When Mn3Rh3Pt2 in Cmmm is calculated with r²SCAN, the density of states at the Fermi level is 0.71 per eV per atom.